a-InGaO (In:Ga = 1:5), O atom (neighbours Ga at 1.92 Å (which has 5 O), Ga at 1.94 Å (5 O), In at 2.11 Å (5 O), Ga at 2.18 Å (5 O); 2.43 Å from the defect) at an O vacancy holding two H (charge 0; as two H on metals; the missing O was bonded to 1 In and 2 Ga; nearest metals Ga at 2.0 Å, In at 2.0 Å, Ga at 2.4 Å, Ga at 3.0 Å and Ga at 3.2 Å) by HSE06 ΔSCF on r2SCAN geometries (remark: not checked against measurements; a learned potential made the glass) → O 1s core-level binding energy shift relative to the O average in the defect-free film -0.37 eV